First-principles data

Nb3Mn4B7 in Cmcm by r²SCAN -> energy of formation -0.6 eV per atom
CsTlAgBr3 in P21/m by r2SCAN+rVV10 -> energy of formation -1.1 eV per atom
Sr3Ga3Al8 in Immm by r²SCAN -> energy of formation -0.2 eV per atom
GaLa2NiO6 in No. 14 by r2SCAN+U -> energy of formation -2.7 eV per atom
CeOSe in No. 129 by r²SCAN -> energy of formation -2.9 eV per atom
La2ZrPd9 in P4/mmm by r²SCAN -> energy of formation -0.8 eV per atom
CuLaRaS3 in No. 63 by r2SCAN+rVV10 -> energy of formation -2.0 eV per atom
Au4V in No. 87 by r²SCAN -> energy of formation -0.1 eV per atom
Ca2I6NaRb in No. 146 by r2SCAN+rVV10 -> energy of formation -1.7 eV per atom
C4H16Cl2CuN4O8 in No. 2 by r2SCAN+U+rVV10 -> energy of formation -0.3 eV per atom
Mg9In2Al in P4/mmm by r²SCAN -> energy of formation -0.1 eV per atom
Ga2Hf6Rh in No. 189 by r²SCAN -> energy of formation -0.5 eV per atom
chalcopyrite GeSb2Zn by r2SCAN+rVV10 -> energy of formation 0.0 eV per atom
CrKO3Rb in No. 2 by r2SCAN+U -> energy of formation -2.0 eV per atom
CuNiSc2 in No. 123 by r²SCAN -> energy of formation -0.4 eV per atom
Pd9TaTi2 in No. 123 by r²SCAN -> energy of formation -0.5 eV per atom
Hf2MoZn2 in No. 65 by r²SCAN -> energy of formation -0.1 eV per atom
Ge2LaTa2 in No. 139 by r²SCAN -> energy of formation -0.6 eV per atom
At6LiPa in No. 5 by r2SCAN+rVV10 -> energy of formation -0.9 eV per atom
CrHf6Sb2 in No. 189 by r²SCAN -> energy of formation -0.4 eV per atom
ErHg2 in P6/mmm by r²SCAN -> energy of formation -0.5 eV per atom
FeMg30NiO32 in No. 123 by r2SCAN+U -> energy of formation -2.9 eV per atom
AlPd5Pt6 in No. 71 by r²SCAN -> energy of formation -0.3 eV per atom
LiNdO6Ti2 in No. 26 by r²SCAN -> energy of formation -3.3 eV per atom